RbGaP (C2/m), (010) surface, 7.9 Å thick film / rMS-RPBEl / computed smallest direct gap: 0.908 eV
HfCrP, (001) film, film thickness ~8 Å / PBEsol / magnetic moment: 0.00 μB/atom
WTiMo2S8 (P3m1), Cr substituting for Mo (site 1 of 2), 1 in 6 / r2SCAN / density of states within about 0.4 eV of the Fermi level: 0.143 states/eV per atom
ZrCoGe (Pnma), (010) surface, 9.7 Å thick film / optPBE-vdW (remark: doubtful: it includes the strain energy of another functional's geometry) / surface energy: 2.13 J/m2
Heusler ZrNi2In, (110) surface, 4.4 Å thick film / r2SCAN / mean distance to the nearest neighbour: 2.532 Å / distance between the film's outermost nuclei: 2.545 Å / shortest distance between two atoms: 2.485 Å
Ti3Fe8Al (P3m1), Ta-for-Ti substitution (next to 1 Al, 12 Fe and 3 Ti), 1 in every 9 substituted / PET-OMat-S (machine-learned potential) / substitution energy: 0.22 eV
Ca4La (R-3m), (11-20) surface, 3.8 Å thick film / r2SCAN+SOC / work function: 2.86 eV
In3Sn (Pm-3m), (111) surface, 10.8 Å thick film / HSE06 / computed band gap: 0.00 eV [measured: bulk In3Sn (I4/mmm): band gap = 0 eV (a metal, no gap)]
Pd2Ag2Al (I4/mmm), (110) surface, 8.2 Å film / r2SCAN+SOC / surface energy: 1.31 J/m2
Pd9NiSn2 (P4/mmm), Al substituting for Sn, 1 in 4 / r2SCAN (remark: doubtful: the cells may be in different spin or electronic states, so their differences needn't come from the stated change) / net spin moment of the cell: 4.261 μB
Na2BeGeAs2 (P3m1), neutral Ge-on-As antisite (next to 3 Ge), 54-atom cell / HSE06 / computed widest gap near the Fermi level: 1.116 eV / computed gap between filled and empty levels: 0.000 eV
MnCr2WO8 (Cmmm), (010) surface, 9.6 Å film / WC (remark: not the ground state; doubtful: it includes the strain energy of another functional's geometry) / surface energy: 0.64 J/m2
Cs2MnI6 (Fm-3m) / PBEsol+U+SOC / magnetic moment: 0.39 μB/atom
Cu4Zn2Ge2S4TeSe3 (P1) / PBEsol / volume: 20.3 Å³/atom
Ta4CoP (P4/mcc), As-for-P substitution, 1 in every 4 substituted / HSE06 (remark: doubtful: it includes the strain energy of another functional's geometry) / substitution energy: 0.99 eV
Cr2Al (P-3m1), (10-10) surface, 3.5 Å thick film / MACE-MPA-0 (machine-learned potential) / surface energy: 2.69 J/m2
MgHgS2 (Pna21), (100) surface, 14.2 Å thick film / HSE06 / surface energy: 0.36 J/m2
Ba2CN2BrI (Cm) / DD-r2SCANH / computed widest gap near the Fermi level: 6.313 eV / computed gap between filled and empty levels: 6.313 eV
Sr4Sn2PO7 (Cmm2), far pair / r2SCAN / computed widest gap near the Fermi level: 1.429 eV / computed gap between filled and empty levels: 0.000 eV
YPo (Fm-3m), (10-10) surface, 5.1 Å film / HSE06 (remark: doubtful: it includes the strain energy of another functional's geometry) / surface energy: 0.26 J/m2
Ta4Mo5 (I4/mmm), (110) surface, 13.6 Å thick film / EAM (force field) / surface energy: 2.20 J/m2
Ir8Rh (I4/mmm), (100) surface, 16.2 Å thick film / optB88-vdW / work function: 4.56 eV
WO3 (P212121), Mo-for-W substitution, 1 in every 8 substituted / r2SCAN / substitution energy: 1.09 eV
ScHfIrPd (F-43m), (110) surface, 9.2 Å thick film / r2SCAN / work function: 3.91 eV
Sn3Ge3Se2Te4 (P1), Sb-for-Ge substitution (site 3 of 3), 1 in every 6 substituted / optB88-vdW (remark: doubtful: it includes the strain energy of another functional's geometry) / substitution energy: 0.69 eV
rock salt CaO (Fm-3m) / LDA / bulk modulus: 130 GPa [measured: bulk modulus = 112 GPa (300 K, adiabatic)]
Sn7Ge7Si2 (P3m1), In-for-Ge substitution (site 3 of 7), 1 in every 21 substituted / HSE06 / computed gap between filled and empty levels: 0.000 eV
ScAuAg (P4/mmm), (110) surface, 9.9 Å thick film / HSE12s (remark: doubtful: it includes the strain energy of another functional's geometry) / surface energy: 1.19 J/m2
WMo3S2Te6 (Cm), neutral Te vacancy (site 1 of 6), relative to the pure elements, supercell of 24 atoms / SCAN+rVV10 (remark: doubtful: it includes the strain energy of another functional's geometry) / formation energy: 2.51 eV
In3Al2NP4 (Cm) / r2SCAN / computed smallest direct gap: 0.877 eV
CaCo6As4 (P-6m2), Ni-for-Co substitution (11-fold site), 1 in every 18 substituted / r2SCAN+rVV10 / density of states within about 0.4 eV of the Fermi level: 0.645 states/eV per atom
Sr2Ca2SbBiO (I4mm) / vdW-DF3-opt2 / hole mass (harmonic mean over directions): 0.234 m_e